Simulation summary

| Formula | Space group | Method | B0 [GPa] |
|---|---|---|---|
| SnK2Cs2GeF12 | C2, monoclinic | SevenNet-l3i5 (machine-learned potential) | 16 |